ωB97M-V//ωB97X-D3(BJ) gives SeF3⁻(g) → SeF2(g) + F⁻(g) (remark: not checked against measurements) a dissociation energy at 0 K of 2.51 eV.
ωB97M-V//ωB97X-D3(BJ) predicts that the gas-phase reaction Rh(acac) + H2O → RhH(acac)(OH) (acac: acetylacetonate) (remark: this method missed its lab check on activation energies; a ground state's spin is unsure) has an activation enthalpy ΔH‡ at 298 K for the singlet pathway from isolated reactants of 7.3 kJ/mol.
ωB97M-V//ωB97X-D3(BJ) gives gaseous P(tBu)Cl (name: (tert-butyl)chlorophosphorus) (remark: not checked against measurements) an adiabatic EA of 1.31 eV.
HSE06 predicts that interstitial nickel in orthorhombic GeSe has a shortest Ni–Ge separation, defect charge +2 of 2.35 Å, a shortest Ni–Ge separation, defect charge +1 of 2.31 Å and a shortest Ni–Ge separation, defect charge 0 of 2.28 Å.
r²SCAN + SOC predicts that rhombohedral La2CCl in R-3m (r2SCAN structure) has a ballistic conductance per unit area across the (0001) plane of 0.186 ×10¹⁵ S/m², a ballistic conductance per unit area across the (10-10) plane of 0.417 ×10¹⁵ S/m², a ballistic conductance per unit area across the (11-20) plane of 0.424 ×10¹⁵ S/m² and a ballistic conductance per unit area across the (10-11) plane of 0.413 ×10¹⁵ S/m².
HSE06 predicts that interstitial tungsten in α-Ga2O3 in R-3c (remark: a lower state may be missing; an unsure finite-size correction; this method missed its lab check on levels) has a no-phonon line energy for electron trapping by the defect in charge state +6 of 2.53 eV, a Franck-Condon shift dFC for capture of an electron by a center of charge +6 of 0.98 eV, an average phonon energy for electron capture in charge state +6 of 90 meV, a Huang–Rhys factor (lower bound) for electron capture in the +6 charge state of 10.9, a classical barrier for electron capture by multiphonon emission at a center of charge +6 of 0.61 eV and a PL band maximum ħω_max for radiative capture of a CBM electron in charge state +6 of 1.55 eV.
r²SCAN+rVV10//rev-vdW-DF2 gives an adlayer of Cp on Al-terminated γ-TiAl(110) (1.37 nm² cell) (remark: not checked against measurements; the slab's lower magnetic state isn't used) an average formation energy per adsorbate at a coverage of 0.7 nm⁻², relative to gas-phase CH4 and H2 of 6.08 eV, an average formation energy per adsorbate at a coverage of 1.5 nm⁻², relative to gas-phase CH4 and H2 of 6.08 eV, an average formation energy per adsorbate at a coverage of 2.2 nm⁻², relative to gas-phase CH4 and H2 of 6.15 eV, an average formation energy per adsorbate at a coverage of 2.9 nm⁻², relative to gas-phase CH4 and H2 of 6.21 eV and an average formation energy per adsorbate at a coverage of 3.7 nm⁻², relative to gas-phase CH4 and H2 of 6.35 eV.
r²SCAN+rVV10 gives antipolar orthorhombic ZrO2 (space group Pbca) with substitutional tin at 3.12% of cation sites and charge-uncompensated vacancies at 1.56% of O sites (stress-free, one quasi-random Zr31SnO63 cell) an effective CN of Sn of 5.9, a mean Sn bond length of 2.314 Å, an effective CN of Zr of 6.8, a mean Zr bond length of 2.147 Å, an effective CN of O of 3.4 and a mean O bond length of 2.147 Å.
RPBE//rev-vdW-DF2 gives the reaction Al(CH3)3* → Al(CH3)2* + CH3* on Al-terminated θ-CuAl2(001) precovered with 8.2 Cl per nm² (1.46 nm² cell) (remark: the surface itself rearranges; the layer rearranges into a higher form than its reference, and a lower one may exist; it binds differently on the clean surface) a TS energy shift, covered minus clean surface, gas-referenced of 1.32 eV.
r²SCAN+rVV10//rev-vdW-DF2 predicts that an adlayer of chd on Ru(10-11) (0.93 nm² cell, chd: 1,3-cyclohexadiene) (remark: not checked against measurements; at best metastable in rev-vdW-DF2) has an E_ads per adsorbate at 1.1 nm⁻² (average, negative = bound) of -3.18 eV.
transition-state theory on rev-vdW-DF2//r²SCAN+rVV10 gives the etch step (*O)SiF3 + COF2(g) → *OCOF + SiF4(g) (COF2 breaking the last Si-O back bond; once the site has reacted with 1 HF) on non-crystalline SiO2 bearing 4.1 fluorine atoms per nm² (at the Si that starts bonded to F at 1.56, F at 1.57, F at 1.57 and O at 1.61 Å, whose 1.61 Å bond breaks, 1.45 nm² cell) (remark: r2SCAN+rVV10 missed its lab check on barriers; one patch of a glass that a learned potential made; one site of one small amorphous model; the surface is metastable, as it has a lower form) a log₁₀[r(1 Torr, 25 °C)/s⁻¹] for reaction from the gas phase (r per free site) of -19.1, a log₁₀[r(1 Torr, 250 °C)/s⁻¹] for reaction from the gas phase (r per free site) of -10.9, a log₁₀[r(1 Torr, 600 °C)/s⁻¹] for reaction from the gas phase (r per free site) of -6.3, a log base 10 of the per-second reaction rate constant of the adsorbed species at 25 °C of -11.1 and a log base 10 of the per-second reaction rate constant of the adsorbed species at 250 °C of -2.0.
B2GP-PLYP-D3(BJ)//ωB97X-D3(BJ) gives gaseous MoCl(PMe3)2⁺ (quintet, cation of: chlorobis(trimethylphosphine)molybdenum) a relative electronic energy of the triplet (quintet = 0) of 0.34 eV.
rev-vdW-DF2 gives an ordered monolayer of the carboxylic acid C13H10O2 (R-COOH → RCOO* + H*, R = biphenyl-4-yl, H* on a surface anion) on bare anatase TiO2(101) slab (2.58 molecules per nm², 1 per cell) (remark: this kind of calculation missed its lab check; such tilts were far too large) a tail tilt angle θ from the surface normal of 51 deg.
LAK on r²SCAN geometries gives SnO2 (P42/mnm) with Mo on 6.25% of the Sn sites (1.7×10²¹ cm⁻³) (periodic array of neutral dopants, at the undoped r2SCAN lattice, no spin-orbit coupling) (remark: not checked against measurements) a conduction-band velocity normalised to the undoped value, after correction for supercell folding, at the energy to which one electron per dopant would fill the band of 0.91, a Bloch spectral weight of the unfolded CB where EF would lie if each dopant donated one electron of 83 %, a Mo-projected weight of the conduction band at the EF expected for one electron per dopant of 5.8 % and a pre-doping CB weight on the replaced atom at EF for 1 e⁻ per dopant of 3.4 %.
r²SCAN on r²SCAN+rVV10 geometries predicts that a C atom (bonded to 3 H and O; one of 4 alike) of intact adsorbed Ti(OMe)4 on bare NiAl(110) (coverage 1.08 per nm²) has a Bader atomic charge q(C) in the electronic ground state of 0.46 e, a Q_Bader of C (final state, incl. core-hole charge) of -0.61 e, a Bader electrons gained by the adsorbate upon core-hole creation (overestimates the charge transfer) of 0.55 and a difference between the highest and lowest initial-state C 1s shifts of like atoms of 0.45 eV.
optB88-vdW//rev-vdW-DF2 gives RuH2 adsorbed on Ru/Si-terminated CsCl-type RuSi(110) (remark: the same calculation in rev-vdW-DF2 missed its lab check) a reaction energy for formation from Ru(s) and H2(g) of 0.76 eV.